Simulation summary

## O vacancy in the near-interface region of crystalline monoclinic ZrO2(001) on amorphous SiO2, 5.9 Å into monoclinic ZrO2 from interface 2, site bonded to 3 Zr
HSE06 results
remark: one site in one model; this method missed its lab check
transition level above valence band of monoclinic ZrO2 (-1/-2): 5.21 eV
transition level below conduction band of monoclinic ZrO2 (-1/-2): 0.00 eV
transition level above valence band of amorphous SiO2 (-1/-2): 5.81 eV
transition level below conduction band of amorphous SiO2 (-1/-2): 1.66 eV